First-principles data

* gas-phase formation of Al(PH2)Cl2 and HCl from AlCl3 and PH3 by protonolysis: ωB97X-D3(BJ) reaction entropy at 298 K and 1 bar 13.1 J/(mol K), zero-point contribution to the reaction enthalpy -3.5 kJ/mol
* In-Zn-O in the amorphous phase (In:Zn at. ratio 5:1), In atom (bonded to 5 O; to 6 O without the defect; 2.34 Å from the defect) at an O vacancy holding two H (charge 0; as two H on metals; the missing O was bonded to 3 In; nearest metals In at 1.8 Å, In at 2.2 Å, In at 2.3 Å, In at 3.1 Å and In at 3.3 Å): LAK on r²SCAN geometries (remark: such values missed their lab check, which had only other elements; a learned potential made the glass; includes a lasting rearrangement of the glass) quadrupole coupling C_Q of ¹¹⁵In -98 MHz
* interstitial N2 molecule in a-InGaO with In:Ga = 3:1: DD-PBE0 (remark: a learned potential made the glass; not checked against measurements; a lower hop is often missed; one hop doesn't show how mobile it is) standard deviation over sites beside voids of the lowest single-hop barrier (charge 0, N2 moves to another place) 1.01 eV
* dissociative attachment of an electron to an isolated WOCl4(py) molecule to give WOCl3(py) and an atomic chlorine anion, py: pyridine: ωB97M-V//ωB97X-D3(BJ) (remark: not checked against measurements) thermochemical threshold energy at 0 K -1.30 eV